Calculated properties

[PET-OMAD-S (machine-learned potential)] C1 Mo2 (P-3m1, No. 164), -0.75% (10-10) biaxial strain: strain energy = 2.065 meV atom⁻¹, direction-averaged in-plane stress σip (positive for tension) = -3.563 GPa
[PET-OMAD-S (machine-learned potential)] B-Ta2O5 (C2/c), -1.5% biaxial strain in the (001) plane: strain energy = 4.372 meV atom⁻¹, direction-averaged in-plane stress σip (positive for tension) = -3.988 GPa
[DFT-PBEsol] tetragonal SiS2 (I-42d), +1.12% shear strain between [110] and [001]: strain energy = 0.274 meV atom⁻¹, tangential stress = 0.360 GPa
[PET-MAD-S 1.6 (machine-learned potential)] Pt2 Ta1 (Immm, No. 71), strained +3.6% in shear between [100] and [010]: strain energy = 8.409 meV atom⁻¹, tangential stress = 4.705 GPa
[DFT-PBEsol] zinc-blende Si0.5Ge0.5 (F-43m, No. 216), +1.2% uniaxial strain parallel to [001]: strain energy = 1.057 meV atom⁻¹, stress along the uniaxial loading direction (positive for tension) = 1.317 GPa
[DFT-PBEsol] Cd2 Ge1 P4 Sn1 (I-4, No. 82), +1.2% (100) biaxial strain: strain energy = 1.918 meV atom⁻¹, direction-averaged in-plane stress σip (positive for tension) = 1.075 GPa
[DFT-PBEsol] Si5 Sn1 (I-4m2, No. 119), +3% strain along [001], no Poisson relaxation: strain energy = 7.997 meV atom⁻¹, stress along the uniaxial loading direction (positive for tension) = 3.911 GPa
[DFT-r2SCAN] VFeSb (P63/mmc), +3% uniaxial strain along [1-100], other dimensions held (remark: doubtful: the cells may differ in a second way, such as a distortion that only some of them made, so their differences needn't come from the stated change): strain energy = -22.85 meV atom⁻¹, stress along the uniaxial loading direction (positive for tension) = 0.564 GPa
[PBEsol+D3] ordered Ga0.875Al0.125S (P3m1, No. 156), +1% uniaxial strain parallel to [11-20]: strain energy = 0.657 meV atom⁻¹, stress along the uniaxial loading direction (positive for tension) = 0.999 GPa
[DFT-r2SCAN] Cd1 Cu1 Ga1 S3 (Cm, No. 8), -1.5% (001) biaxial strain: strain energy = 2.827 meV atom⁻¹, direction-averaged in-plane stress σip (positive for tension) = -1.476 GPa
[DFT-r2SCAN] Ba2 La1 Nb1 O6 (C2/m, No. 12), +1% uniaxial strain parallel to [100]: strain energy = 0.795 meV atom⁻¹, stress along the uniaxial loading direction (positive for tension) = 1.543 GPa
[rVV10] Bi2OS2 (P4/nmm), +2% biaxial strain in the (001) plane: strain energy = 8.953 meV atom⁻¹, direction-averaged in-plane stress σip (positive for tension) = 3.070 GPa
[SG4] 4H-germanium (P6_3/mmc, No. 194), -2.4% strain along [11-20], no Poisson relaxation: strain energy = 6.172 meV atom⁻¹, stress along the uniaxial loading direction (positive for tension) = -3.580 GPa
[PET-OMat-S+D3(BJ) (machine-learned potential)] Al2 As3 In3 P2 (R3m, No. 160), biaxially strained by +1% in the (0001) plane, cell otherwise fixed: strain energy = 2.340 meV atom⁻¹, direction-averaged in-plane stress σip (positive for tension) = 1.481 GPa
[DFT-r2SCAN] Al1 Ga1 N3 Sc1 (I4mm, No. 107), +1.6% uniaxial strain parallel to [001]: strain energy = 1.983 meV atom⁻¹, stress along the uniaxial loading direction (positive for tension) = 4.040 GPa
[PET-OMat-S+D3(BJ) (machine-learned potential)] B2 Ba3 O12 Ti3 (P-62m, No. 189), biaxially strained by +1.6% in the (0001) plane, cell otherwise fixed: strain energy = 6.408 meV atom⁻¹, direction-averaged in-plane stress σip (positive for tension) = 4.687 GPa